We ran RPBE on r2SCAN+rVV10 geometries on one Zr atom on free-standing monolayer h-BN with a 21.8° tilt boundary of pentagons and heptagons, with B-B bonds (remark: the same calculation in r2SCAN+rVV10 missed its lab check) and found that its maximum binding energy over all sites, relative to the free atom (positive = bound) is 1.42 eV, its energy at the top of the pass-through barrier, relative to the atom far from the sheet is 1.50 eV, its ΔE_min (ref. adatom on pristine sheet) is -0.95 eV and its ΔETS for passing through the sheet (ref. adatom on pristine sheet) is 1.97 eV. We ran rev-vdW-DF2//r2SCAN+rVV10 on adsorbed NH2 on the clean p(2×2)-reconstructed Si0.5Ge0.5(100) surface with buckled dimers (intact molecule, surface coverage 0.82 nm^-2) (remark: the same calculation in r2SCAN+rVV10 missed its lab check; one random arrangement of the alloy) and found that its energy of adsorption, negative when adsorption is favorable is -3.43 eV. We ran RPBE//rev-vdW-DF2 on the elementary step AlH(CH3)2* + TaBr5* → AlH(CH3)2Br* + TaBr4* on Al-terminated Al3Ta(110) (remark: this method puts whole depositions too far uphill) and found that its ΔE_rxn (species adsorbed separately) is -1.08 eV. When polar o-Hf0.5Zr0.5O2 with 6.25% of the cations replaced by Gd and 1.56% of the O sites left vacant as compensation ((111) thin film, in-plane biaxial strain 0%, one Hf15Zr15Gd2O63 quasirandom supercell, homogeneous ferroelectric switching with the path passing through the tetragonal polymorph) is calculated with r2SCAN+rVV10 (remark: this method missed its lab check; real films switch at far lower fields), the intrinsic coercive field from max. dE/dP along the path, forward switching is 10.8 MV/cm and the ideal coercive field from the steepest point of the switching energy profile, backward is 8.2 MV/cm. When the reaction Al(CH3CH(CH2)CH3)(CH3CH(CH3)O)* → Al(CH3CH(CH2)CH3)* + CH3CH(CH3)O* on Al-terminated Al3Ti(110) is calculated with optB88-vdW//rev-vdW-DF2 (remark: this method puts whole depositions too far uphill), the ΔE_rxn (species adsorbed separately) is 0.43 eV. When the reaction Mo(MeCp)(CO)2(NO) → Mo(MeCp)(CO)(NO)* + CO (Mo(MeCp)(CO)2(NO) = dicarbonyl(methylcyclopentadienyl)(nitrosyl)molybdenum) on amorphous SiO2 film surface with an areal OH density of 4.1/nm² (1.45 nm² of surface per supercell) is calculated with r2SCAN+rVV10 (remark: not checked against measurements; one patch of a glass that a learned potential made; the slab has a lower form), the adsorbed-product state energy with respect to the isolated reactants is 0.56 eV, the overall reaction energy, separated reactants to separated products is 0.70 eV and the E_des of the gaseous product is 0.15 eV. When dicarbonyl(cyclopentadienyl)(ethyl)ruthenium adsorbed on amorphous Al2O3 film surface with an areal OH density of 7.2/nm² (lateral cell area 1.11 nm², under 10 Pa of gas) is calculated with transition-state theory on ωB97M-V//r2SCAN+rVV10 (remark: not checked against measurements; includes a surface proton's move; one patch of a glass that a learned potential made; the slab has a lower form), the lg θeq for molecular adsorption at 250 °C, with no reactions considered is -5.9. When the dissociation step *CH3CH(CH3)NCHCH → *CH3CH(CH3)N + *C2H2 on the (111) facet of NiSi terminated by both Ni and Si is calculated with harmonic transition-state theory on optB88-vdW//rev-vdW-DF2 (remark: the same calculation in rev-vdW-DF2 missed its lab check on barriers; the surface itself rearranges), the log10 of the forward rate coefficient in s⁻¹ at 200 °C is -1.0, the log10 of the forward rate coefficient in s⁻¹ at 300 °C is 1.4, the log10 of the forward rate coefficient in s⁻¹ at 400 °C is 3.1 and the log10 of the site-normalized backward rate constant in s⁻¹ at unit coverages, 300 °C is -0.1. When one CO2 molecule in a-C:H with 36 at.% H (modeled as C96H54) is calculated with rev-vdW-DF2 on r2SCAN+rVV10 geometries (remark: not checked against measurements; the glass is a bond-switching model; for the intact gas, which may also react with the glass), the insertion energy at the most favorable site (from the gas phase, negative when bound, median across 5 cells) is -0.37 eV. When a substitutional Pd dopant (Pd_{C}) in C (carbon) in Fd-3m, no. 227 (net charge: +1, unpaired electrons: 1) is calculated with PBEsol (partly with r2SCAN force constants) + T-matrix (remark: not checked against measurements; leaves out scattering by the defect's spin or reorientation; rough, as its spin state depends on the k-points), the resonance frequency for phonon scattering is 3.8 THz. We ran DFT-LDA on polar o-Hf0.5Zr0.5O2 with 6.25% of the cations replaced by Sr and 3.12% of the O sites left vacant as compensation (Hf15Zr15Sr2O62 SQS (one configuration), (111) film, in-plane strain -2% biaxial, single domain, long axis labelled 1, polarization axis labelled 3 with its sense taken from the fluorite parent) (remark: not checked against measurements) and found that its C44 is 72 GPa, its C55 is 71 GPa and its C66 is 93 GPa. We ran r2SCAN+rVV10 on single Pb atom on freestanding pristine monolayer 1H-MoTe2 (relaxed adsorbed position, 63 atoms per periodic cell of the sheet) and found that its top filled electronic level, measured from the vacuum level on the side where the atom sits is -4.40 eV and its LUMO energy referenced to vacuum at the atom-bearing face is -3.81 eV.